crystal  symmetry  system  method  result
indium aluminum sulfide InAlS<sub>3</sub>  Cmc2<sub>1</sub>  conduction electrons  r2SCAN + SOC  absolute Seebeck coefficient S(T = 600 K) at doping level N = 1e+18 cm⁻³ -588 μV K⁻¹; absolute Seebeck coefficient S(T = 600 K) at doping level N = 1e+19 cm⁻³ -391 μV K⁻¹; absolute Seebeck coefficient S(T = 600 K) at doping level N = 1e+20 cm⁻³ -205 μV K⁻¹; absolute Seebeck coefficient S(T = 600 K) at doping level N = 1e+21 cm⁻³ -84 μV K⁻¹
yttrium silver copper oxide Y<sub>2</sub>AgCuO<sub>4</sub>  P-6m2  holes  HSE06 + SOC  absolute Seebeck coefficient S(T = 300 K) at doping level N = 1e+18 cm⁻³ 691 μV K⁻¹; absolute Seebeck coefficient S(T = 300 K) at doping level N = 1e+19 cm⁻³ 493 μV K⁻¹; absolute Seebeck coefficient S(T = 300 K) at doping level N = 1e+20 cm⁻³ 295 μV K⁻¹; absolute Seebeck coefficient S(T = 300 K) at doping level N = 1e+21 cm⁻³ 111 μV K⁻¹
GaAgSiS<sub>4</sub>  I-4  for T = 600 K  r2SCAN  κ<sub>L</sub> 1.3 W/mK; lattice thermal conductivity κ<sub>pure</sub> of isotopically pure material 1.3 W/mK; κ<sub>lat</sub> (grain size 100 nm) 0.94 W/mK; lattice component of thermal diffusivity 0.73 mm²/s; isochoric heat capacity per unit volume 1.80 MJ/(m³ K); anharmonic linewidth/frequency (heat-capacity-weighted, %) 5.4
yttrium gold oxide YAuO<sub>3</sub>  Pbcm  holes  r2SCAN + SOC  absolute Seebeck coefficient S(T = 300 K) at doping level N = 1e+18 cm⁻³ 711 μV K⁻¹; absolute Seebeck coefficient S(T = 300 K) at doping level N = 1e+19 cm⁻³ 513 μV K⁻¹; absolute Seebeck coefficient S(T = 300 K) at doping level N = 1e+20 cm⁻³ 318 μV K⁻¹; absolute Seebeck coefficient S(T = 300 K) at doping level N = 1e+21 cm⁻³ 138 μV K⁻¹